SrPd2Al3 (No. 63) by r2SCAN → average QTAIM charge of Sr 1.33 e, average QTAIM charge of Pd -2.28 e, average QTAIM charge of Al 1.08 e
Pd4Au2Al (No. 1) by r2SCAN → average QTAIM charge of Pd -0.36 e, average QTAIM charge of Au -0.23 e, average QTAIM charge of Al 1.90 e
FeTi3Te6 (No. 148) by r2SCAN → average QTAIM charge of Fe 0.70 e, average QTAIM charge of Ti 1.45 e, average QTAIM charge of Te -0.84 e
La3Zr2TaN6 (No. 12) by r2SCAN → average QTAIM charge of La 1.39 e, average QTAIM charge of Zr 2.19 e, average QTAIM charge of Ta 2.41 e, average QTAIM charge of N -1.83 e
SrBe2AsP (No. 107) by r2SCAN → average QTAIM charge of Sr 1.47 e, average QTAIM charge of Be 1.60 e, average QTAIM charge of As -2.28 e, average QTAIM charge of P -2.39 e
Gd2Cu2O2SeS (No. 99) by r2SCAN → average QTAIM charge of Gd 2.07 e, average QTAIM charge of Cu 0.39 e, average QTAIM charge of O -1.35 e, average QTAIM charge of Se -1.08 e, average QTAIM charge of S -1.13 e
ScPa3N6 (Cmc21) by r2SCAN → average QTAIM charge of Sc 1.87 e, average QTAIM charge of Pa 2.59 e, average QTAIM charge of N -1.61 e
SrAuScSe3 (No. 62) by r2SCAN → average QTAIM charge of Sr 1.52 e, average QTAIM charge of Au -0.18 e, average QTAIM charge of Sc 1.81 e, average QTAIM charge of Se -1.05 e
YRhGa5 (No. 123) by r2SCAN → average QTAIM charge of Y 1.51 e, average QTAIM charge of Rh -1.08 e, average QTAIM charge of Ga -0.09 e
C14H15BrN2O4 (P21) by r2SCAN+rVV10 → average QTAIM charge of C 0.43 e, average QTAIM charge of H 0.10 e, average QTAIM charge of O -1.21 e, average QTAIM charge of N -1.28 e, average QTAIM charge of Br -0.10 e
Ag7Ga5 (No. 12) by r2SCAN → average QTAIM charge of Ag -0.13 e, average QTAIM charge of Ga 0.18 e
MgIn14Bi (Amm2) by r2SCAN → average QTAIM charge of Mg 1.40 e, average QTAIM charge of In -0.05 e, average QTAIM charge of Bi -0.63 e
Nd3SbO7 (No. 63) by r2SCAN → average QTAIM charge of Nd 2.23 e, average QTAIM charge of Sb 3.05 e, average QTAIM charge of O -1.39 e
ordered Y3PTe0.5S1.5 (No. 12) by r2SCAN → average QTAIM charge of Y 1.75 e, average QTAIM charge of P -2.09 e, average QTAIM charge of Te -1.43 e, average QTAIM charge of S -1.64 e
BiNiNbO5 (P-1) by r2SCAN+U → average QTAIM charge of Bi 1.92 e, average QTAIM charge of Ni 1.38 e, average QTAIM charge of Nb 2.70 e, average QTAIM charge of O -1.20 e
Co4Si (No. 87) by r2SCAN → average QTAIM charge of Co -0.02 e, average QTAIM charge of Si 0.08 e
KTlSeO4 (No. 63) by r2SCAN → average QTAIM charge of K 0.89 e, average QTAIM charge of Tl 0.82 e, average QTAIM charge of Se 2.93 e, average QTAIM charge of O -1.16 e
Mn2Si (No. 62) by r2SCAN → average QTAIM charge of Mn 0.29 e, average QTAIM charge of Si -0.58 e
PuCl2F2 (Cmmm) by r2SCAN+rVV10 → average QTAIM charge of Pu 2.46 e, average QTAIM charge of Cl -0.59 e, average QTAIM charge of F -0.64 e
VFe14Ge (No. 65) by r2SCAN → average QTAIM charge of V 0.87 e, average QTAIM charge of Fe -0.02 e, average QTAIM charge of Ge -0.54 e
Sr4AgAu2 (Cm) by r2SCAN → average QTAIM charge of Sr 1.23 e, average QTAIM charge of Ag -1.48 e, average QTAIM charge of Au -1.72 e
Sc3Cu2Al7 (R-3m) by r2SCAN → average QTAIM charge of Sc 1.43 e, average QTAIM charge of Cu -2.12 e, average QTAIM charge of Al 0.00 e
Ni14GeSb (P4/mmm) by r2SCAN → average QTAIM charge of Ni -0.04 e, average QTAIM charge of Ge 0.14 e, average QTAIM charge of Sb 0.35 e
LaAgGa3 (No. 107) by r2SCAN → average QTAIM charge of La 1.50 e, average QTAIM charge of Ag -0.81 e, average QTAIM charge of Ga -0.23 e